Relaxed structures from a DFT study of these cases:
- B on Si's site with added H near the interface of Si4O5N2 on Si(001)
- B on Si's site near the interface of Si4O5N2 on Si(001)

They can include metastable forms and reference structures, such as a clean host or a free molecule. Learned potentials proposed many of the starting structures, and made any amorphous part.

A periodic cell (BH7N22O54Si153, charge -2), relaxed in r2SCAN:
237
Lattice="11.5491 0 0 0 11.5491 0 -0.5436 -0.5228 28.8671" pbc="T T T"
O 10.908 7.294 0.15
O 3.305 11.328 0.326
O 0.398 11.355 0.299
Si 10.302 11.421 0.504
Si 2.193 3.562 0.648
Si 9.3 3.844 0.565
O 5.15 6.029 0.593
Si 4.949 11.258 0.627
Si 4.574 7.541 0.653
Si 5.19 3.288 0.822
Si 9.468 7.452 1
Si 2.275 7.59 1.022
Si 1.847 11.356 1.126
Si 9.565 1.793 1.816
O 5.567 8.081 1.828
Si 5.472 5.237 2.041
Si 1.796 5.525 2.029
Si 9.557 9.581 1.966
Si 5.489 1.465 2.135
Si 1.839 1.834 2.234
Si 9.381 5.519 2.225
Si 5.541 9.669 2.29
Si 1.822 9.427 2.385
Si 7.589 1.725 3.274
Si 11.357 1.863 3.421
Si 7.396 5.602 3.425
Si 11.404 5.559 3.436
Si 7.622 9.654 3.4
Si 3.653 5.561 3.514
Si 11.343 9.457 3.523
Si 3.7 1.728 3.635
Si 3.695 9.568 3.744
Si 7.506 7.609 4.718
Si 7.591 -0.064 4.832
Si 7.508 3.652 4.755
Si 11.361 7.5 4.824
Si 11.369 11.45 4.795
Si 3.705 3.687 4.928
Si 11.38 3.704 4.875
Si 3.705 7.516 4.884
Si 3.649 11.45 5.058
Si 9.486 -0.104 6.211
Si 5.651 3.674 6.233
Si 9.425 3.7 6.199
Si 1.742 7.538 6.201
Si 9.416 7.535 6.154
Si 5.647 7.559 6.199
Si 5.664 11.429 6.235
Si 1.676 -0.112 6.266
Si 1.751 3.685 6.253
Si 9.457 9.481 7.534
Si 1.734 1.782 7.63
Si 5.634 1.768 7.613
Si 9.466 1.783 7.608
Si 1.754 5.633 7.595
Si 5.657 5.63 7.57
Si 9.433 5.641 7.573
Si 1.72 9.479 7.553
Si 5.624 9.486 7.57
Si 3.688 1.751 8.943
Si 3.706 5.642 8.934
Si 3.658 9.501 8.896
Si 7.547 9.494 8.929
Si 11.373 9.49 8.931
Si 7.539 1.748 8.976
Si -0.162 1.768 8.997
Si 7.54 5.644 8.974
Si 11.376 5.649 8.962
Si 3.672 -0.164 10.317
Si -0.155 3.699 10.316
Si 3.696 3.683 10.274
Si 7.536 3.687 10.289
Si -0.133 7.608 10.322
Si 3.671 7.6 10.281
Si 7.525 7.598 10.313
Si -0.136 -0.174 10.365
Si 7.517 -0.173 10.364
Si 9.452 3.649 11.635
Si 5.614 3.688 11.638
Si 9.474 7.625 11.636
Si 5.558 -0.204 11.724
Si 9.469 -0.153 11.702
Si 1.788 3.664 11.66
Si 1.79 7.616 11.728
Si 5.577 7.706 11.658
Si 1.806 11.333 11.764
Si 9.499 5.63 12.847
Si 5.534 5.707 12.841
Si 5.566 1.758 13.017
Si 1.783 5.603 12.975
Si 1.779 1.754 13.075
Si 9.466 1.766 13.079
Si 9.47 9.5 13.094
Si 2.028 9.467 13.259
Si 5.434 9.515 13.259
Si 7.522 5.795 14.028
Si -0.196 5.468 14.259
Si 3.714 5.715 14.333
Si 7.484 1.73 14.386
Si -0.093 9.442 14.392
Si -0.152 1.716 14.459
Si 3.704 1.753 14.453
B 3.765 9.456 14.493
Si 7.523 9.634 14.5
Si 7.325 3.881 15.271
Si -0.099 7.399 15.536
Si 7.534 7.562 15.586
Si 3.772 11.235 15.617
Si 3.622 3.783 15.717
Si 3.733 7.698 15.718
Si -0.148 -0.229 15.805
Si -0.241 3.626 15.828
Si 7.627 -0.02 16.062
Si 9.072 3.867 16.726
Si 5.6 4.485 16.773
Si 9.501 7.093 16.755
H 1.908 1.472 16.915
Si 1.763 6.905 16.874
Si 5.719 6.857 16.892
Si 1.85 -0.152 16.965
Si 1.742 4.382 17.026
H 1.938 9.8 17.089
Si 5.534 -0.075 17.229
Si 9.701 -0.035 17.447
N 9.293 5.434 17.401
O 8.282 2.768 17.745
O 5.342 10.107 18.197
O 6.026 3.964 18.316
O 1.399 7.632 18.307
N 5.611 1.335 18.37
N 9.775 7.639 18.407
O 10.21 1.133 18.524
Si 6.867 2.591 18.549
O 6.258 6.993 18.466
O 9.488 10.244 18.453
O 1.988 3.784 18.55
Si 9.698 6.013 18.931
Si 1.811 -0.062 19.28
Si 9.384 8.946 19.402
O 11.115 5.44 19.472
Si 4.402 9.935 19.531
N 3.533 -0.115 19.616
O 3.416 8.642 19.585
Si 4.513 1.305 19.742
Si 1.807 8.34 19.687
Si 7.117 7.071 19.834
N 1.037 1.517 19.916
Si 10.871 1.332 20.005
Si 1.913 3.052 19.996
N 7.789 8.667 19.985
N 1.178 9.953 20.042
O 7.376 2.308 20.059
N 8.468 5.933 20.104
N 3.476 2.528 20.542
O 7.557 -0.306 20.792
Si 0.441 5.703 20.816
O 1.338 7.108 20.752
O 10.337 9.037 20.77
O 5.399 9.706 20.797
O 10.628 0.004 20.895
O 10.133 2.5 20.882
H 6.139 6.842 20.902
O 1.318 4.297 20.981
Si 7.001 9.742 21.035
Si -0.101 10.186 21.15
Si 7.027 1.182 21.19
N 5.351 1.146 21.309
Si 8.995 5.644 21.703
Si 3.866 1.611 22.028
N 10.726 5.863 22.027
H 2.873 0.535 22.075
Si 9.232 2.669 22.233
O 8.607 4.157 22.212
O 7.969 1.658 22.422
O 8.084 6.675 22.569
O 7.305 9.266 22.579
O 0.524 10.366 22.663
Si 7.219 7.819 23.296
O 5.629 7.43 23.366
O 3.95 2.043 23.615
O 10.139 2.446 23.552
H 1.306 4.811 23.689
Si 10.941 6.164 23.702
O 10.778 7.751 24.065
Si 0.997 10.894 24.137
H 7.062 4.401 24.324
N 0.846 5.471 24.303
O 3.217 8.098 24.337
O 2.505 -0.063 24.365
O 9.646 5.537 24.475
O 0.045 0.56 24.617
Si 4.699 7.522 24.683
Si 3.578 1.05 24.884
Si 10.476 1.676 24.922
N 7.82 7.76 24.909
N 0.869 9.493 25.12
N 7.101 4.962 25.165
Si 8.374 6.1 25.307
Si 10.897 8.761 25.331
O 4.906 0.278 25.413
O 4.592 6.039 25.375
O 9.779 9.921 25.434
Si 2.185 8.511 25.54
O 9.205 0.931 25.606
N 5.367 8.631 25.819
O 10.998 2.789 25.965
Si 1.339 5.557 25.952
Si 7.05 8.841 26.025
N 7.265 10.565 26.022
O 3.032 1.966 26.109
Si 5.727 5.156 26.163
O 1.806 7.083 26.216
Si 8.894 11.025 26.243
O 2.47 4.48 26.389
Si 5.92 -0.071 26.646
O 10.877 7.921 26.711
O 2.948 9.387 26.655
N 5.092 3.684 26.79
N 8.858 6.17 26.936
Si 3.397 3.294 27.001
N -0.006 5.262 26.995
Si 4.444 9.111 27.171
O 6.479 1.308 27.295
Si -0.402 3.62 27.334
O 6.287 6.043 27.416
Si 10.45 6.518 27.413
O 7.444 8.392 27.545
O 9.222 11.016 27.837
Si 6.072 2.762 27.926
Si 7.62 6.808 27.945
N 5.091 10.549 27.877
O 0.717 2.842 28.193
O 4.367 7.895 28.217
O 9.88 3.598 28.306
O 7.428 3.45 28.477
H 1.212 7.306 28.533
N 3.186 2.989 28.718

A periodic cell (BH7N22O54Si153), relaxed in HSE06:
237
Lattice="11.5491 0 0 0 11.5491 0 -0.5436 -0.5228 28.8671" pbc="T T T"
O 10.917 7.283 0.16
O 3.301 11.326 0.347
O 0.393 11.36 0.331
Si 10.301 11.42 0.526
Si 9.303 3.832 0.574
O 5.15 6.034 0.617
Si 4.942 11.252 0.634
Si 2.198 3.566 0.664
Si 4.574 7.543 0.68
Si 5.181 3.292 0.833
Si 9.478 7.448 1.001
Si 2.275 7.588 1.045
Si 1.845 11.358 1.142
Si 9.568 1.792 1.835
O 5.554 8.08 1.863
Si 1.8 5.525 2.047
Si 9.559 9.577 1.975
Si 5.483 1.464 2.143
Si 5.467 5.24 2.055
Si 1.843 1.837 2.249
Si 9.384 5.516 2.229
Si 5.534 9.671 2.303
Si 1.818 9.429 2.398
Si 7.584 1.728 3.276
Si 11.357 1.869 3.431
Si 7.396 5.606 3.426
Si 11.403 5.563 3.441
Si 7.62 9.657 3.4
Si 3.651 5.567 3.527
Si 11.338 9.46 3.532
Si 3.702 1.733 3.646
Si 3.69 9.575 3.755
Si 7.501 7.614 4.713
Si 7.585 -0.06 4.829
Si 7.502 3.657 4.752
Si 11.355 7.502 4.826
Si 11.363 11.456 4.796
Si 3.703 3.694 4.934
Si 11.375 3.713 4.88
Si 3.699 7.522 4.888
Si 3.643 -0.092 5.066
Si 9.407 7.542 6.149
Si 9.478 -0.097 6.206
Si 5.65 3.684 6.231
Si 9.415 3.715 6.191
Si 1.735 7.544 6.197
Si 5.644 7.566 6.194
Si 5.661 11.435 6.231
Si 1.666 -0.105 6.265
Si 1.745 3.695 6.25
Si 1.709 9.485 7.544
Si 9.444 9.487 7.523
Si 1.722 1.792 7.621
Si 5.63 1.776 7.602
Si 9.455 1.798 7.588
Si 1.745 5.642 7.59
Si 5.651 5.641 7.564
Si 9.419 5.653 7.569
Si 5.618 9.492 7.561
Si 3.68 1.767 8.921
Si 3.699 5.653 8.922
Si 3.649 9.511 8.877
Si 7.537 9.501 8.921
Si 11.36 9.498 8.914
Si 7.535 1.764 8.959
Si 11.368 1.786 8.973
Si 7.527 5.66 8.974
Si 11.363 5.662 8.95
Si -0.166 -0.157 10.328
Si 7.518 -0.156 10.338
Si 3.659 -0.148 10.284
Si -0.176 3.712 10.294
Si 3.685 3.694 10.256
Si 7.524 3.697 10.275
Si -0.151 7.62 10.309
Si 3.66 7.614 10.263
Si 7.513 7.614 10.317
Si 1.77 3.681 11.627
Si 5.6 3.7 11.619
Si 9.437 3.657 11.618
Si 9.466 7.631 11.636
Si 5.553 7.727 11.649
Si 1.776 -0.166 11.7
Si 5.553 -0.159 11.675
Si 9.457 -0.152 11.687
Si 1.778 7.634 11.701
Si 9.484 5.631 12.836
Si 5.548 5.719 12.819
Si 1.745 5.616 12.942
Si 1.747 1.777 13.043
Si 5.558 1.775 13.003
Si 9.441 1.769 13.05
Si 9.455 9.506 13.091
Si 1.965 9.527 13.175
Si 5.455 9.575 13.2
Si 7.513 5.786 14.028
Si -0.212 5.45 14.243
Si 3.698 5.622 14.256
B 3.714 9.738 14.322
Si -0.182 1.712 14.425
Si 7.475 1.721 14.37
Si 3.669 1.79 14.421
Si -0.098 9.451 14.389
Si 7.508 9.644 14.498
Si 7.326 3.864 15.257
H 3.701 8.741 15.268
Si -0.133 7.383 15.511
Si 7.535 7.561 15.569
Si 3.729 -0.22 15.663
Si 3.602 3.782 15.728
Si -0.183 -0.22 15.81
Si -0.28 3.614 15.812
Si 7.612 -0.019 16.049
Si 3.739 7.246 15.96
Si 9.053 3.861 16.731
Si 5.615 4.42 16.773
Si 9.483 7.077 16.769
Si 1.629 6.836 16.943
Si 1.792 0.142 16.968
H 1.845 1.643 16.988
Si 1.687 4.337 17.045
Si 5.841 6.766 16.959
Si 5.539 -0.07 17.248
N 9.286 5.424 17.41
Si 9.672 -0.042 17.468
O 8.28 2.743 17.731
O 1.369 7.815 18.233
O 5.326 10.09 18.164
O 6.021 3.915 18.313
N 5.616 1.317 18.379
N 9.763 7.626 18.405
O 9.472 10.222 18.441
O 10.218 1.109 18.535
O 1.972 3.694 18.531
O 6.311 6.941 18.514
Si 6.881 2.558 18.559
Si 9.699 6.003 18.945
Si 1.842 -0.071 19.319
Si 9.39 8.934 19.411
O 11.13 5.446 19.46
O 3.413 8.65 19.548
Si 4.42 9.927 19.523
N 3.552 -0.121 19.593
Si 1.808 8.358 19.685
Si 4.529 1.302 19.761
N 1.04 1.469 19.912
Si 7.155 7.054 19.898
Si 10.865 1.305 20.026
Si 1.915 3.019 20.009
N 7.806 8.658 20.011
N 1.189 9.976 20.032
O 7.397 2.273 20.055
N 8.495 5.92 20.131
N 3.474 2.502 20.549
O 1.362 7.088 20.678
O 10.382 9.02 20.744
O 7.558 -0.321 20.816
Si 0.445 5.692 20.815
O 5.412 9.695 20.775
O 10.618 -0.022 20.902
O 10.153 2.474 20.902
H 6.149 6.836 20.939
O 1.319 4.279 20.951
Si 7.009 9.729 21.062
Si 7.041 1.17 21.207
Si -0.089 10.182 21.168
N 5.362 1.148 21.307
Si 9.021 5.641 21.738
Si 3.878 1.59 22.049
N 10.755 5.871 22.033
H 2.904 0.496 22.07
O 8.641 4.146 22.214
Si 9.25 2.657 22.26
O 7.977 1.659 22.427
O 8.089 6.682 22.56
O 7.292 9.249 22.594
O 0.555 10.357 22.657
Si 7.215 7.803 23.319
O 5.63 7.415 23.377
O 3.961 2.025 23.62
O 10.147 2.424 23.573
H 1.256 4.735 23.734
Si 10.957 6.165 23.724
O 10.796 7.745 24.084
Si 1.011 10.883 24.151
N 0.852 5.457 24.314
O 3.229 8.08 24.349
O 2.51 -0.058 24.36
H 7.077 4.373 24.353
O 9.637 5.541 24.449
O 0.044 0.538 24.607
Si 4.708 7.506 24.703
Si 3.589 1.039 24.902
Si 10.485 1.652 24.947
N 7.821 7.749 24.92
N 0.883 9.48 25.121
N 7.111 4.953 25.177
Si 8.381 6.092 25.317
O 4.91 0.261 25.421
O 4.61 6.026 25.39
Si 10.911 8.752 25.356
Si 2.196 8.492 25.549
O 9.787 9.901 25.469
O 9.218 0.907 25.623
N 5.372 8.618 25.835
O 11.015 2.763 25.983
Si 1.343 5.541 25.966
Si 7.053 8.832 26.042
N 7.269 10.553 26.041
O 3.05 1.963 26.115
Si 5.742 5.145 26.181
O 1.806 7.067 26.217
Si 8.899 11.008 26.271
O 2.474 4.465 26.392
Si 5.92 -0.084 26.661
O 10.902 7.905 26.727
O 2.953 9.363 26.665
N 5.101 3.677 26.807
N 8.876 6.167 26.938
Si 3.406 3.29 27.012
N -0.002 5.243 27.005
Si 4.448 9.098 27.188
O 6.465 1.297 27.309
Si -0.402 3.604 27.35
O 6.307 6.029 27.431
Si 10.464 6.506 27.426
O 7.454 8.38 27.553
Si 6.069 2.75 27.942
Si 7.637 6.799 27.947
N 5.087 10.539 27.89
O 9.22 11.01 27.863
O 0.707 2.84 28.227
O 4.372 7.898 28.249
O 9.869 3.579 28.303
O 7.421 3.422 28.511
H 1.215 7.293 28.553
N 3.184 2.992 28.727

A periodic cell (BH7N22O54Si153, charge -1, net moment 1 μB), relaxed in HSE06:
237
Lattice="11.5491 0 0 0 11.5491 0 -0.5436 -0.5228 28.8671" pbc="T T T"
O 10.91 7.281 0.157
O 0.382 11.348 0.322
O 3.287 11.313 0.335
Si 10.29 11.415 0.52
Si 9.297 3.828 0.573
O 5.132 6.027 0.605
Si 4.928 11.244 0.629
Si 2.191 3.56 0.661
Si 4.559 7.536 0.671
Si 5.175 3.287 0.829
Si 9.47 7.441 1
Si 2.261 7.582 1.043
Si 1.833 11.348 1.136
Si 9.555 1.783 1.83
O 5.544 8.073 1.849
Si 5.453 5.238 2.046
Si 1.787 5.517 2.046
Si 9.545 9.571 1.972
Si 5.467 1.454 2.132
Si 1.831 1.827 2.241
Si 9.371 5.51 2.227
Si 5.519 9.661 2.298
Si 1.803 9.421 2.398
Si 7.565 1.713 3.263
Si 11.345 1.857 3.427
Si 7.377 5.601 3.415
Si 11.388 5.55 3.443
Si 7.604 9.646 3.397
Si 3.639 5.556 3.523
Si 11.323 9.45 3.533
Si 3.688 1.72 3.64
Si 3.677 9.562 3.753
Si 7.468 3.643 4.726
Si 7.483 7.604 4.711
Si 7.567 -0.07 4.824
Si 11.338 7.491 4.828
Si 11.347 11.445 4.798
Si 3.684 3.68 4.927
Si 11.353 3.698 4.88
Si 3.685 7.51 4.888
Si 3.629 11.445 5.064
Si 9.385 7.526 6.148
Si 9.456 -0.108 6.204
Si 1.73 3.677 6.247
Si 5.629 3.668 6.226
Si 9.367 3.695 6.161
Si 1.721 7.528 6.199
Si 5.628 7.553 6.197
Si 5.645 11.422 6.233
Si 1.654 11.431 6.265
Si 9.375 5.617 7.543
Si 1.696 9.47 7.544
Si 9.422 9.475 7.521
Si 1.704 1.777 7.624
Si 5.608 1.764 7.605
Si 9.409 1.796 7.573
Si 1.727 5.621 7.587
Si 5.63 5.622 7.564
Si 5.604 9.479 7.566
Si 3.664 1.747 8.932
Si 11.323 1.795 8.939
Si 3.683 5.634 8.927
Si 11.317 5.61 8.903
Si 3.635 9.493 8.884
Si 7.52 9.487 8.933
Si 11.34 9.484 8.904
Si 7.505 1.742 8.975
Si 7.503 5.638 8.978
Si 11.333 7.562 10.239
Si 3.658 -0.172 10.301
Si 11.33 -0.139 10.281
Si -0.179 3.695 10.299
Si 3.68 3.675 10.268
Si 7.51 3.677 10.289
Si 3.657 7.595 10.271
Si 7.484 7.595 10.324
Si 7.477 -0.18 10.368
Si 1.713 -0.124 11.624
Si 9.434 3.644 11.622
Si 1.773 3.66 11.65
Si 5.59 3.677 11.643
Si 1.698 7.52 11.594
Si 9.447 7.613 11.628
Si 9.44 -0.155 11.688
Si 5.54 7.707 11.688
Si 5.523 11.327 11.747
Si 9.484 5.62 12.838
Si 5.529 5.695 12.844
Si 1.527 9.47 12.845
Si 5.56 1.744 13.023
Si 1.777 5.598 12.971
Si 1.771 1.748 13.069
Si 9.451 1.762 13.062
Si 9.408 9.496 13.08
Si 5.473 9.512 13.312
Si 7.517 5.78 14.03
H 2.916 9.417 14.074
Si -0.203 5.457 14.239
Si 3.718 5.724 14.334
Si -0.164 1.72 14.44
Si 7.487 1.721 14.382
Si -0.204 9.428 14.39
Si 3.698 1.725 14.469
Si 7.526 9.628 14.516
B 4.002 9.447 14.756
Si 7.347 3.863 15.275
Si -0.076 7.377 15.524
Si 7.561 7.545 15.584
Si 3.644 3.793 15.718
Si -0.141 -0.226 15.804
Si -0.232 3.638 15.825
Si 3.851 7.647 15.803
Si 3.828 11.242 15.756
Si 7.642 -0.018 16.057
Si 9.09 3.869 16.734
Si 5.641 4.456 16.785
Si 9.524 7.083 16.756
Si 5.797 6.805 16.932
Si 1.806 6.942 16.864
Si 1.847 0.116 16.967
H 1.899 1.619 16.962
Si 1.761 4.406 17.03
Si 5.594 -0.045 17.306
N 9.314 5.434 17.406
Si 9.707 -0.035 17.456
O 8.318 2.769 17.762
O 1.441 7.841 18.206
O 6.055 3.953 18.332
O 5.41 10.128 18.25
N 5.661 1.354 18.417
N 9.779 7.641 18.402
O 9.494 10.241 18.445
O 10.253 1.118 18.525
O 2.002 3.742 18.528
O 6.308 6.98 18.496
Si 6.915 2.602 18.584
Si 9.711 6.019 18.937
Si 1.87 -0.051 19.314
Si 9.403 8.947 19.404
O 11.135 5.455 19.462
N 3.579 -0.093 19.616
O 3.447 8.679 19.587
Si 4.454 9.955 19.567
Si 1.84 8.378 19.665
Si 4.556 1.333 19.775
N 1.069 1.497 19.904
Si 7.155 7.078 19.869
Si 10.896 1.323 20.014
Si 1.94 3.053 19.995
N 7.819 8.679 20.012
N 1.211 9.993 20.027
O 7.425 2.312 20.087
N 8.5 5.942 20.121
N 3.494 2.534 20.556
O 1.371 7.112 20.662
O 10.394 9.039 20.741
O 7.573 -0.299 20.833
Si 0.46 5.714 20.803
O 5.427 9.717 20.838
O 10.65 0 20.899
O 10.176 2.487 20.896
H 6.165 6.856 20.927
O 1.338 4.305 20.952
Si 7.031 9.746 21.073
Si 7.058 1.194 21.22
Si -0.069 10.194 21.154
N 5.38 1.179 21.33
Si 9.03 5.654 21.719
N 10.765 5.887 22.026
H 2.911 0.527 22.075
Si 3.888 1.618 22.053
Si 9.272 2.669 22.25
O 8.664 4.159 22.207
O 8.001 1.672 22.443
O 8.1 6.678 22.568
O 7.33 9.257 22.605
O 0.563 10.361 22.654
Si 7.23 7.807 23.313
O 5.641 7.428 23.37
O 3.96 2.042 23.631
O 10.171 2.434 23.566
H 1.283 4.769 23.714
Si 10.959 6.168 23.715
O 10.792 7.748 24.082
Si 1.013 10.883 24.145
H 7.081 4.373 24.345
N 0.852 5.461 24.311
O 3.231 8.074 24.342
O 2.511 -0.055 24.359
O 9.648 5.54 24.456
O 0.046 0.535 24.613
Si 4.713 7.506 24.692
Si 3.587 1.044 24.899
Si 10.486 1.654 24.938
N 7.823 7.746 24.921
N 0.884 9.479 25.116
N 7.117 4.947 25.174
Si 8.384 6.09 25.311
O 4.907 0.261 25.419
O 4.616 6.022 25.375
Si 10.911 8.753 25.352
Si 2.196 8.489 25.541
O 9.787 9.902 25.468
O 9.213 0.907 25.607
N 5.372 8.614 25.831
O 11.005 2.76 25.984
Si 1.341 5.541 25.962
Si 7.053 8.828 26.038
N 7.266 10.55 26.037
O 3.046 1.96 26.118
Si 5.743 5.141 26.172
O 1.808 7.066 26.216
Si 8.896 11.011 26.262
O 2.473 4.467 26.388
Si 5.915 -0.089 26.658
O 10.9 7.905 26.723
O 2.954 9.364 26.654
N 5.098 3.675 26.801
N 8.873 6.165 26.935
Si 3.402 3.29 27.011
N -0.004 5.243 27.001
Si 4.444 9.092 27.182
O 6.46 1.292 27.307
Si -0.407 3.604 27.348
O 6.303 6.025 27.424
Si 10.461 6.506 27.422
O 7.449 8.376 27.552
Si 6.064 2.746 27.938
Si 7.634 6.794 27.943
N 5.082 10.532 27.886
O 9.214 11.016 27.855
O 0.705 2.838 28.219
O 4.359 7.888 28.237
O 9.869 3.582 28.307
O 7.42 3.417 28.498
H 1.204 7.287 28.551
N 3.178 2.99 28.723

A periodic cell (BH7N22O54Si153, charge -2), relaxed in HSE06:
237
Lattice="11.5491 0 0 0 11.5491 0 -0.5436 -0.5228 28.8671" pbc="T T T"
O 10.917 7.281 0.15
O 3.298 11.32 0.344
O 0.392 11.354 0.326
Si 10.3 11.417 0.528
Si 9.304 3.828 0.57
O 5.151 6.033 0.615
Si 4.94 11.251 0.636
Si 2.196 3.565 0.659
Si 4.574 7.542 0.68
Si 5.178 3.293 0.829
Si 9.48 7.444 0.999
Si 2.276 7.583 1.051
Si 1.844 11.353 1.144
Si 9.568 1.789 1.837
O 5.565 8.082 1.849
Si 9.56 9.572 1.979
Si 5.481 1.465 2.139
Si 5.467 5.238 2.057
Si 1.801 5.519 2.053
Si 1.844 1.834 2.246
Si 9.386 5.511 2.227
Si 5.537 9.669 2.306
Si 1.818 9.425 2.403
Si 7.584 1.722 3.281
Si 11.36 1.862 3.435
Si 7.399 5.597 3.432
Si 11.403 5.554 3.449
Si 7.621 9.65 3.409
Si 3.654 5.56 3.534
Si 11.34 9.454 3.539
Si 3.701 1.727 3.649
Si 3.693 9.567 3.759
Si 7.504 7.606 4.724
Si 7.588 -0.066 4.838
Si 7.504 3.648 4.762
Si 11.357 7.496 4.835
Si 11.366 11.449 4.805
Si 3.705 3.685 4.942
Si 11.377 3.703 4.889
Si 3.702 7.515 4.898
Si 3.646 11.45 5.071
Si 9.482 -0.104 6.217
Si 5.651 3.672 6.244
Si 9.418 3.699 6.205
Si 1.738 7.535 6.211
Si 9.411 7.534 6.163
Si 5.646 7.557 6.207
Si 5.663 11.427 6.242
Si 1.671 -0.113 6.274
Si 1.749 3.684 6.263
Si 9.45 9.481 7.54
Si 1.729 1.78 7.637
Si 5.632 1.765 7.62
Si 9.461 1.783 7.612
Si 1.749 5.631 7.604
Si 5.653 5.629 7.579
Si 9.424 5.639 7.578
Si 1.715 9.478 7.559
Si 5.621 9.484 7.577
Si 3.683 1.749 8.946
Si 3.701 5.637 8.942
Si 3.652 9.502 8.899
Si 7.541 9.497 8.939
Si 11.367 9.493 8.935
Si 7.537 1.748 8.98
Si 11.378 1.769 8.998
Si 7.533 5.646 8.984
Si 11.365 5.644 8.963
Si 3.664 -0.165 10.32
Si -0.157 3.697 10.318
Si 3.689 3.677 10.281
Si 7.525 3.686 10.291
Si -0.146 7.604 10.316
Si 3.663 7.6 10.281
Si 7.515 7.602 10.324
Si -0.14 -0.169 10.368
Si 7.506 -0.168 10.372
Si 5.607 3.67 11.643
Si 9.445 3.652 11.626
Si 9.469 7.631 11.642
Si 5.546 -0.187 11.729
Si 9.463 -0.148 11.701
Si 1.781 3.641 11.668
Si 1.774 7.604 11.716
Si 5.563 7.708 11.662
Si 1.799 -0.201 11.766
Si 9.493 5.63 12.841
Si 5.523 5.696 12.824
Si 5.503 1.758 13.046
Si 1.79 5.591 12.963
Si 1.824 1.749 13.111
Si 9.447 1.774 13.071
Si 9.456 9.511 13.101
Si 2.014 9.459 13.224
Si 5.407 9.526 13.246
Si 7.509 5.793 14.009
Si -0.193 5.467 14.24
Si 3.717 5.691 14.324
Si -0.159 1.726 14.43
Si 7.456 1.739 14.365
Si -0.09 9.441 14.386
B 3.72 9.389 14.439
Si 7.498 9.638 14.494
Si 3.699 1.61 14.569
Si 7.31 3.887 15.262
Si -0.111 7.39 15.531
Si 7.519 7.558 15.564
Si 3.628 3.753 15.668
Si 3.739 7.679 15.684
Si -0.193 -0.215 15.805
Si -0.251 3.64 15.817
Si 7.589 -0.003 16.041
Si 3.675 10.743 16.017
Si 9.06 3.881 16.71
Si 9.478 7.098 16.741
Si 5.581 4.488 16.759
Si 1.777 6.924 16.842
H 1.912 1.658 16.896
Si 5.718 6.855 16.883
Si 1.782 0.165 16.954
Si 1.759 4.401 16.997
H 3.532 9.543 17.053
Si 5.559 -0.105 17.326
Si 9.651 -0.024 17.448
N 9.28 5.445 17.393
O 8.278 2.778 17.73
O 1.469 7.805 18.213
O 6.026 3.982 18.305
N 5.6 1.375 18.363
N 9.736 7.655 18.392
O 5.559 10.17 18.426
O 9.441 10.255 18.448
O 10.205 1.124 18.526
Si 6.865 2.612 18.538
O 1.982 3.753 18.513
O 6.272 7.013 18.453
Si 9.677 6.031 18.919
Si 1.837 -0.048 19.283
Si 9.359 8.957 19.399
O 11.1 5.47 19.453
N 3.552 -0.103 19.595
Si 4.454 9.954 19.613
Si 4.519 1.335 19.733
Si 1.844 8.374 19.661
O 3.451 8.669 19.658
Si 7.11 7.085 19.833
N 1.038 1.511 19.899
Si 10.869 1.327 20.002
O 7.385 2.304 20.041
Si 1.909 3.06 19.973
N 7.781 8.677 20.025
N 1.191 9.987 20.007
N 8.464 5.95 20.105
N 3.463 2.535 20.536
O 1.346 7.118 20.669
O 10.36 9.047 20.733
O 7.549 -0.3 20.836
Si 0.436 5.724 20.786
O 10.639 0.005 20.897
O 10.145 2.488 20.892
O 1.31 4.314 20.938
H 6.124 6.839 20.893
O 5.384 9.717 20.932
Si 6.998 9.75 21.087
Si -0.087 10.192 21.131
Si 7.026 1.199 21.184
N 5.349 1.178 21.293
Si 9.004 5.662 21.698
Si 3.862 1.614 22.02
N 10.74 5.892 22.014
H 2.881 0.528 22.059
Si 9.237 2.674 22.236
O 8.642 4.17 22.201
O 7.955 1.692 22.416
O 8.086 6.677 22.572
O 7.341 9.268 22.62
O 0.55 10.352 22.64
Si 7.229 7.816 23.311
O 5.639 7.436 23.374
O 3.951 2.032 23.607
O 10.126 2.431 23.563
H 1.313 4.825 23.677
Si 10.943 6.171 23.698
O 10.778 7.752 24.074
Si 1.002 10.882 24.122
H 7.074 4.387 24.338
N 0.84 5.465 24.299
O 3.229 8.082 24.344
O 2.5 -0.056 24.354
O 9.646 5.542 24.462
O 0.033 0.535 24.59
Si 4.712 7.515 24.692
Si 3.583 1.044 24.88
Si 10.476 1.653 24.926
N 7.818 7.749 24.925
N 0.878 9.481 25.108
N 7.114 4.951 25.174
Si 8.381 6.096 25.309
Si 10.906 8.753 25.343
O 4.901 0.261 25.413
O 4.615 6.032 25.378
Si 2.19 8.493 25.539
O 9.784 9.903 25.472
O 9.214 0.908 25.619
N 5.368 8.621 25.835
Si 1.336 5.542 25.948
O 11.011 2.756 25.973
Si 7.05 8.832 26.04
N 7.265 10.554 26.043
O 3.05 1.966 26.103
Si 5.743 5.148 26.172
O 1.806 7.066 26.21
Si 8.896 11.011 26.27
O 2.471 4.468 26.377
Si 5.909 -0.084 26.653
O 10.901 7.904 26.715
O 2.947 9.363 26.659
N 5.098 3.683 26.8
N 8.871 6.167 26.935
Si 3.402 3.292 27.001
N -0.007 5.241 26.989
Si 4.439 9.098 27.185
O 6.453 1.298 27.3
Si -0.405 3.601 27.336
O 6.304 6.029 27.426
Si 10.461 6.505 27.415
O 7.448 8.38 27.554
Si 6.063 2.752 27.938
Si 7.636 6.798 27.946
N 5.079 10.539 27.885
O 9.218 11.013 27.862
O 0.707 2.844 28.217
O 4.361 7.894 28.242
O 9.867 3.575 28.292
O 7.422 3.416 28.502
H 1.22 7.282 28.556
N 3.181 2.995 28.717
